Calculated properties

Q: What does DFT-PBE give for Al3GaB2P6 in Pm?
A: The formation energy per atom is -0.3 eV per atom.

Q: What does DFT (LDA) give for HfSnSi2O8 in P1 (remark: doubtful: it includes the strain energy of another functional's geometry)?
A: The formation energy per atom is -2.7 eV per atom.

Q: What does DFT-r2SCAN give for Sn3Ge3P8 in P-6?
A: The formation energy per atom is 0.1 eV per atom.

Q: What does DFT-PBE give for lithium gallium aluminum oxide (Li2GaAlO4) in C2221?
A: The formation energy per atom is -2.4 eV per atom.

Q: What does DFT-r2SCAN give for yttrium manganese silicide (YMnSi) in P4/nmm (remark: doubtful: it includes the strain energy of another functional's geometry)?
A: The formation energy per atom is -0.6 eV per atom.

Q: What does SevenNet-l3i5 (machine-learned potential) give for tantalum niobium carbide (TaNbC2) in R-3m?
A: The formation energy per atom is -0.6 eV per atom.

Task: estimate the rev-vdW-DF2 result for an ultrathin sheet of BAs (boron arsenide) in P63/mmc (1 layer).
Answer: formation energy per atom 0.5 eV per atom

Task: estimate the PET-MAD-S 1.6+D3(BJ) (machine-learned potential) result for hafnium zirconium platinum selenide (HfZrPt2Se8) in C2/m.
Answer: formation energy per atom -0.9 eV per atom

Q: What does optB88-vdW give for WHfMo2S5Se3 in Pm?
A: The formation energy per atom is -1.0 eV per atom.

Q: What does DFT-PBEsol give for cesium potassium palladium chloride (Cs3KPd2Cl8) in Fmmm?
A: The formation energy per atom is -1.4 eV per atom.

Task: estimate the PET-OMat-S (machine-learned potential) result for indium gallium sulfide (In3GaS6) in R3.
Answer: formation energy per atom -0.5 eV per atom

Task: estimate the DFT-PBE result for half-Heusler NiZnSb (remark: doubtful: it includes the strain energy of another functional's geometry).
Answer: formation energy per atom -0.1 eV per atom

Task: estimate the MACE-MPA-0+D3(BJ) (machine-learned potential) result for an ultrathin sheet of HfPtS2Se2 in Pm (1 layer).
Answer: formation energy per atom -0.8 eV per atom

Q: What does DFT-r2SCAN give for Cd3Hg3Se5Te in P3m1?
A: The formation energy per atom is -0.5 eV per atom.

Task: estimate the DFT-PBE result for gold thallium iodide (AuTlI4) in P21/c (remark: doubtful: it includes the strain energy of another functional's geometry).
Answer: formation energy per atom -0.4 eV per atom

Task: estimate the MS2 result for BaMoP2O8 in C2/m (remark: doubtful: it includes the strain energy of another functional's geometry).
Answer: formation energy per atom -2.5 eV per atom